Calculated properties

[rev-vdW-DF2] Co(CO)2(NO)(a) → Co(CO)2(a) + NO(a) on the cobalt (0001) surface: TS Co···O distance (bond cleavage) = 2.42 angstrom, imaginary frequency of the transition state (magnitude, rigid slab) = 126 cm-1, Bader charge on the adsorbate in the transition state (net) = -1.37 e, ΔE_ZPE‡ for the forward reaction = -0.01 eV